Calculated properties

| formula | space group | method | result |
|---|---|---|---|
| Fr2NaEuI6 | Fm-3m | r²SCAN+rVV10 | magnitude of the Eu spin magnetic moment with spin-orbit coupling 6.42 Bohr magnetons; total spin moment M<sub>spin</sub> with spin–orbit coupling (SOC) 6.12 μB per formula unit |
| LiSr2OsO6 | Fm-3m | r²SCAN | magnitude of the Os spin magnetic moment with spin-orbit coupling 0.41 Bohr magnetons; total spin moment M<sub>spin</sub> with spin–orbit coupling (SOC) 0.92 μB per formula unit |